{"formula": "rhombohedral Po3Bi2", "sg": "R-3m", "case": "2D sheet, number of layers: 2", "xc": "HSE06+D3(BJ)", "valence band maximum below the vacuum level [eV]": 4.92}
{"formula": "tetragonal CuDySb2", "sg": "P4/nmm", "xc": "r2SCAN+SOC", "magnetization M [μB per atom]": 1.17}
{"formula": "L12 TiIr3", "sg": "Pm-3m", "case": "Cr substituting for Ti, 1 in 8", "xc": "optB88-vdW", "remark": "doubtful: it includes the strain energy of another functional's geometry", "substitution energy [eV]": 2.08}
{"formula": "monoclinic SnHf3Se8", "sg": "P2/m", "case": "2D sheet, 1 layer thick", "xc": "rVV10", "calculated bandgap [eV]": 0.00}
{"formula": "rhombohedral GaIn3O6", "sg": "R-3", "case": "zinc at the gallium position (ZnGa) (site 2 of 2), 1/4 substitution", "xc": "HSE06", "remark": "doubtful: it includes the strain energy of another functional's geometry", "substitution energy [eV]": 3.80}
{"formula": "monoclinic Ga2InTe3", "sg": "Cm", "case": "2D sheet, 1 layer thick", "xc": "r2SCAN+D3(BJ)", "conduction-band effective mass [m_0]": 0.33}
{"formula": "tetragonal ZnNiPd2", "sg": "P4/mmm", "xc": "r2SCAN", "density of states within about 0.4 eV of the Fermi energy [states/eV per atom]": 0.874}
{"formula": "monoclinic Al2Fe2La2C", "sg": "C2/m", "case": "potassium at the lanthanum position (KLa), 1/8 substitution", "xc": "r2SCAN+rVV10+SOC", "density of states within about 0.4 eV of the Fermi energy [states/eV per atom]": 0.705}
{"formula": "rhombohedral Al4InP4As", "sg": "R3m", "case": "(11-20)-oriented surface, film 4.0 angstroms in thickness", "xc": "HSE06", "calculated minimum direct energy gap [eV]": 2.963}
{"formula": "MgAgF4", "sg": "P21/c", "case": "(001) surface, 5.4 Å film", "xc": "HSE06", "density of states within about 0.2 eV of the Fermi energy [states/eV per atom]": 0.633}
{"formula": "LaNiAl4Ge2", "sg": "R-3m", "xc": "r2SCAN", "density of states within about 0.4 eV of the Fermi energy [states/eV per atom]": 0.220}
{"formula": "orthorhombic SnSb3", "sg": "Pmm2", "xc": "SCAN+rVV10", "remark": "doubtful: the cell may not be fully relaxed", "density of states within about 0.4 eV of the Fermi energy [states/eV per atom]": 0.482}
{"formula": "tetragonal Ga4CuAg", "sg": "P4/mmm", "case": "(101)-oriented surface, film 13.7 angstroms in thickness", "xc": "HSE06", "calculated bandgap [eV]": 0.00}
{"formula": "trigonal Sn2HfS6", "sg": "P-3m1", "case": "arsenic at the sulfur position (AsS) (site 1 of 3), 1/24 substitution", "xc": "BEEF-vdW", "substitution energy [eV]": 1.88}
{"formula": "tetragonal PdCoTi2", "sg": "P4/mmm", "case": "(110)-oriented surface, film 5.9 angstroms in thickness", "xc": "r2SCAN+rVV10", "remark": "doubtful", "vacuum work function [eV]": 4.11}
{"formula": "monoclinic Sn2PtLa", "sg": "P2_1/m", "case": "aluminum at the tin position (AlSn) (site 1 of 3), 1/16 substitution", "xc": "optB88-vdW", "substitution energy [eV]": -0.54}
{"formula": "trigonal BiF3", "case": "(0001)-oriented surface, film 10.7 angstroms in thickness", "xc": "HLE16", "valence band maximum below the vacuum level [eV]": 10.34}
{"formula": "orthorhombic Ni5PdFe6", "sg": "Cmmm", "case": "neutral oxygen interstitial defect (O_i), simulation box of 36 atoms", "xc": "r2SCAN", "maximum displacement of a host atom from its unrelaxed position [Å]": 0.255}
{"formula": "cubic Au12Ge", "sg": "Im-3", "xc": "HSE06", "remark": "doubtful: it includes the strain energy of another functional's geometry", "enthalpy of formation [eV atom⁻¹]": 0.08}
{"formula": "rhombohedral PbLa2I2", "sg": "R-3m", "case": "neutral antisite iodine on the lead sublattice (IPb), 35-atom supercell, referenced to the pure elements", "xc": "r2SCAN+rVV10", "remark": "doubtful: it includes the strain energy of another functional's geometry", "formation energy E_f [eV]": -1.08}
{"formula": "tetragonal GaNbZr", "sg": "P4/nmm", "xc": "r2SCAN", "mean atomic volume [Å³ per atom]": 18.9}
{"formula": "tetragonal MoW4Nb3", "sg": "P4mm", "case": "(110)-oriented surface, film 9.0 angstroms in thickness", "xc": "r2SCAN+D3(BJ)-ATM+SOC", "vacuum work function [eV]": 4.63}
{"formula": "triclinic NbBiO4", "sg": "P-1", "case": "hafnium at the niobium position (HfNb) (site 2 of 2), 1/4 substitution", "xc": "optPBE-vdW", "remark": "doubtful: it includes the strain energy of another functional's geometry", "substitution energy [eV]": -0.23}
{"formula": "rhombohedral ZnCd3MgTe5", "sg": "R3m", "xc": "LDA", "directionally averaged hole effective mass (harmonic mean) [m_0]": 0.176}